B3LYP-D4/C-PCM predicts that the fifth intermediate in the aqueous oxidation of the Si-Sn bond of SiF3-SnH3 (a cluster model of SiGeSn) by HO2⁻ (3 further explicit waters, etchant at 1 mol/L, multistep oxidation; at this point: with the bond broken and a new group on the center) has a Si-Sn distance (bond to the leaving group) of 4.377 Å.